Computed values

When AgOCN in P21/m is calculated with r2SCAN+rVV10, the square root of the per-axis mean-square displacement (MSD) of Ag at 0 K is 0.057 Å, the square root of the per-axis mean-square displacement (MSD) of C at 0 K is 0.069 Å, the square root of the per-axis mean-square displacement (MSD) of O at 0 K is 0.085 Å and the square root of the per-axis mean-square displacement (MSD) of N at 0 K is 0.074 Å.
When tantalum(V) oxide in C2/m, no. 12 is calculated with r2SCAN, the square root of the per-axis mean-square displacement (MSD) of Ta at 0 K is 0.026 Å and the square root of the per-axis mean-square displacement (MSD) of O at 0 K is 0.059 Å.
We ran r2SCAN+rVV10 on GaInAg₂Te₂Se₂ in C2, no. 5 and found that its square root of the per-axis mean-square displacement (MSD) of Ag at 0 K is 0.057 Å, its square root of the per-axis mean-square displacement (MSD) of In at 0 K is 0.044 Å, its square root of the per-axis mean-square displacement (MSD) of Ga at 0 K is 0.047 Å, its square root of the per-axis mean-square displacement (MSD) of Te at 0 K is 0.043 Å and its square root of the per-axis mean-square displacement (MSD) of Se at 0 K is 0.047 Å.
We ran r2SCAN on GaInSr₂S₅ in Cmc2₁, no. 36 and found that its square root of the per-axis mean-square displacement (MSD) of Sr at 0 K is 0.046 Å, its square root of the per-axis mean-square displacement (MSD) of In at 0 K is 0.042 Å, its square root of the per-axis mean-square displacement (MSD) of Ga at 0 K is 0.044 Å and its square root of the per-axis mean-square displacement (MSD) of S at 0 K is 0.054 Å.
When Sn₃SrS₄ in Pm, no. 6 is calculated with r2SCAN+rVV10, the square root of the per-axis mean-square displacement (MSD) of Sr at 0 K is 0.045 Å, the square root of the per-axis mean-square displacement (MSD) of Sn at 0 K is 0.045 Å and the square root of the per-axis mean-square displacement (MSD) of S at 0 K is 0.056 Å.
We ran r2SCAN on BeAg₂GeS₄ in I-4, no. 82 and found that its square root of the per-axis mean-square displacement (MSD) of Ag at 0 K is 0.053 Å, its square root of the per-axis mean-square displacement (MSD) of Be at 0 K is 0.070 Å, its square root of the per-axis mean-square displacement (MSD) of Ge at 0 K is 0.041 Å and its square root of the per-axis mean-square displacement (MSD) of S at 0 K is 0.052 Å.
We ran r2SCAN+rVV10 on MgSb2F12 in C2 and found that its square root of the per-axis mean-square displacement (MSD) of Mg at 0 K is 0.052 Å, its square root of the per-axis mean-square displacement (MSD) of Sb at 0 K is 0.035 Å and its square root of the per-axis mean-square displacement (MSD) of F at 0 K is 0.064 Å.
When MgCu₂SiTeSe₃ in Cm, no. 8 is calculated with r2SCAN, the square root of the per-axis mean-square displacement (MSD) of Cu at 0 K is 0.054 Å, the square root of the per-axis mean-square displacement (MSD) of Mg at 0 K is 0.063 Å, the square root of the per-axis mean-square displacement (MSD) of Si at 0 K is 0.049 Å, the square root of the per-axis mean-square displacement (MSD) of Te at 0 K is 0.040 Å and the square root of the per-axis mean-square displacement (MSD) of Se at 0 K is 0.043 Å.
We ran r2SCAN+rVV10 on HgC₄N₂H₄Cl₂ in C2/m, no. 12 and found that its square root of the per-axis mean-square displacement (MSD) of Hg at 0 K is 0.043 Å, its square root of the per-axis mean-square displacement (MSD) of C at 0 K is 0.072 Å, its square root of the per-axis mean-square displacement (MSD) of N at 0 K is 0.068 Å, its square root of the per-axis mean-square displacement (MSD) of H at 0 K is 0.142 Å and its square root of the per-axis mean-square displacement (MSD) of Cl at 0 K is 0.066 Å.
When Ag₂B₂Se₃S in C2, no. 5 is calculated with r2SCAN, the square root of the per-axis mean-square displacement (MSD) of Ag at 0 K is 0.051 Å, the square root of the per-axis mean-square displacement (MSD) of B at 0 K is 0.060 Å, the square root of the per-axis mean-square displacement (MSD) of Se at 0 K is 0.041 Å and the square root of the per-axis mean-square displacement (MSD) of S at 0 K is 0.049 Å.
We ran r2SCAN on ZnNa₂Si₂O₆ in Fdd2, no. 43 and found that its square root of the per-axis mean-square displacement (MSD) of Na at 0 K is 0.067 Å, its square root of the per-axis mean-square displacement (MSD) of Zn at 0 K is 0.043 Å, its square root of the per-axis mean-square displacement (MSD) of Si at 0 K is 0.042 Å and its square root of the per-axis mean-square displacement (MSD) of O at 0 K is 0.059 Å.
When Zn5TeSe4 in R3m is calculated with r2SCAN, the square root of the per-axis mean-square displacement (MSD) of Zn at 0 K is 0.049 Å, the square root of the per-axis mean-square displacement (MSD) of Te at 0 K is 0.039 Å and the square root of the per-axis mean-square displacement (MSD) of Se at 0 K is 0.042 Å.
We ran r2SCAN+rVV10 on In₄CdSb₄Se in R3m, no. 160 and found that its square root of the per-axis mean-square displacement (MSD) of Cd at 0 K is 0.049 Å, its square root of the per-axis mean-square displacement (MSD) of In at 0 K is 0.044 Å, its square root of the per-axis mean-square displacement (MSD) of Sb at 0 K is 0.042 Å and its square root of the per-axis mean-square displacement (MSD) of Se at 0 K is 0.047 Å.
When cobalt iodate in P2₁, no. 4 is calculated with r2SCAN, the square root of the per-axis mean-square displacement (MSD) of Co at 0 K is 0.044 Å, the square root of the per-axis mean-square displacement (MSD) of I at 0 K is 0.035 Å and the square root of the per-axis mean-square displacement (MSD) of O at 0 K is 0.065 Å.
We ran r2SCAN+rVV10 on CrCu₂Se₄ in I-42m, no. 121 and found that its square root of the per-axis mean-square displacement (MSD) of Cu at 0 K is 0.049 Å, its square root of the per-axis mean-square displacement (MSD) of Cr at 0 K is 0.040 Å and its square root of the per-axis mean-square displacement (MSD) of Se at 0 K is 0.045 Å.
We ran r2SCAN+rVV10 on HgCuAgGeSe₄ in I-4, no. 82 and found that its square root of the per-axis mean-square displacement (MSD) of Ag at 0 K is 0.056 Å, its square root of the per-axis mean-square displacement (MSD) of Cu at 0 K is 0.056 Å, its square root of the per-axis mean-square displacement (MSD) of Hg at 0 K is 0.048 Å, its square root of the per-axis mean-square displacement (MSD) of Ge at 0 K is 0.043 Å and its square root of the per-axis mean-square displacement (MSD) of Se at 0 K is 0.046 Å.